Calculated properties

InCdPSe [#160] by vdW-DF => calculated minimum vertical band gap 0.639 eV
magnesium pyrovanadate [#12] by HISS => calculated minimum vertical band gap 5.051 eV, reciprocal of the direction-averaged inverse hole effective mass 2.338 m_e
GaInPAs [#25] by optPBE-vdW => calculated minimum vertical band gap 0.264 eV
LaTlI [P-3m1], sheet, 1 layer by HSEsol => calculated minimum vertical band gap 1.391 eV
Li2ZrF6 [P-31m], (10-11) surface, 12.6 Å film by HSE06 => calculated minimum vertical band gap 8.692 eV
LiCs$_2$Sb [#63] by PBEsol => calculated minimum vertical band gap 0.983 eV
Na4OI2 [I4/mmm], (100) surface, 11.6 Å film by HISS => calculated minimum vertical band gap 3.934 eV
Zn$_2$CdS$_3$ [#9], (010) slab, t$_{film}$ = 5.9 Å by PBEsol => calculated minimum vertical band gap 2.096 eV
arsenious oxide [#5], sheet, 1L by r2SCAN+rVV10 => calculated minimum vertical band gap 4.838 eV [expt.: bulk As2O3 (monoclinic, P21/c): band gap = 4.0 eV]
ZnCd$_2$SeTe$_2$ [#119], (100) slab, t$_{film}$ = 11.0 Å by HSEsol => calculated minimum vertical band gap 1.965 eV
LaTaO4 [Cmc21] by N12-SX => calculated minimum vertical band gap 5.371 eV
ordered Rb$_{0.5}$Li$_{0.5}$Cl [#129], (100) slab, t$_{film}$ = 9.4 Å by HSE12s => calculated minimum vertical band gap 6.252 eV